bare Cu(111), ordered monolayer of the sulfonic acid C18H38O3S (R-SO3H → RSO3* + ½ H2, R = octadecyl), 5.21 molecules per nm², 2 per cell by rev-vdW-DF2 (remark: not checked against measurements) → reaction energy per molecule (from the uncoated surface and the gas, negative if favourable) -2.36 eV, reaction energy per area (from the uncoated surface and the gas, negative if favourable) -12.3 eV/nm², work function of the uncoated surface 5.08 eV
clean monoclinic HfO$_{2}$($\bar{1}$11), ordered monolayer of the phosphonic acid C4H11O3P (R-PO(OH)2 → RPO3H* + H*, R = butyl, H* on a surface anion), 4.58 molecules per nm², 2 per cell by rev-vdW-DF2 (remark: not checked against measurements; a proton has passed between the heads, so the equation gives their average form) → reaction energy per molecule (from the uncoated surface and the gas, negative if favourable) -2.98 eV, reaction energy per area (from the uncoated surface and the gas, negative if favourable) -13.6 eV/nm²
clean Ru(0001), ordered monolayer of the carboxylic acid C12H24O2 (R-COOH → RCOO* + ½ H2, R = undecyl), 5.29 molecules per nm², 1 per cell by rev-vdW-DF2 (remark: not checked against measurements) → reaction energy per molecule (from the uncoated surface and the gas, negative if favourable) -2.12 eV, reaction energy per area (from the uncoated surface and the gas, negative if favourable) -11.2 eV/nm², work function of the uncoated surface 5.35 eV
clean Au(111), ordered monolayer of the carboxylic acid C19H38O2 (R-COOH → RCOO* + ½ H2, R = octadecyl), 5.49 molecules per nm², 2 per cell by r2SCAN+rVV10 on rev-vdW-DF2 geometries (remark: not checked against measurements; without the herringbone reconstruction) → reaction energy per molecule (from the uncoated surface and the gas, negative if favourable) -1.41 eV, work function of the uncoated surface 5.28 eV